## Fe$_{2}$La$_{2}$S$_{5}$ (Cmc2$_{1}$, #36)
hybrid DFT (HSE06) results
calculated bandgap: 1.85 eV

## barium thorium oxide (Ba6ThO8) (Fm-3m, No. 225)
DFT (r2SCAN) results
calculated bandgap: 3.13 eV

## Sm2NiCoO6 (P21/c)
r2SCAN+U results
remark: 4f levels left out
calculated bandgap: 0.84 eV

## Hf$_{3}$SiO$_{8}$ (I$\bar{4}$2m, #121)
an optimally tuned hybrid with spin-orbit coupling results
calculated bandgap: 7.07 eV

## Pt$_{2}$TlS$_{3}$ (P$\bar{3}$m1, #164)
hybrid DFT (HSE06) results
calculated bandgap: 1.58 eV

## KGeIO$_{6}$ (P312, #149)
hybrid DFT (HSE06) results
calculated bandgap: 4.79 eV

## cubic Mg$_{2}$Si
hybrid DFT (HSE06) results
calculated bandgap: 0.56 eV
expt.: band gap = 0.77 eV (antifluorite, 0 K)

## pyrite-type MgTe$_{2}$
hybrid DFT (HSE06) results
calculated bandgap: 1.87 eV

## alpha′H-Ca$_{2}$SiO$_{4}$
r2SCAN0 results
calculated bandgap: 7.02 eV

## In$_{2}$RaP$_{2}$ (P6$_{3}$/mmc, #194)
hybrid DFT (HSE06) results
calculated bandgap: 0.52 eV

## BiLa$_{3}$O$_{6}$ (Ia$\bar{3}$, #206)
hybrid DFT (HSE06) results
calculated bandgap: 3.51 eV

## pyrochlore V$_{2}$Yb$_{2}$O$_{7}$
DFT (r2SCAN) results
calculated bandgap: 0.00 eV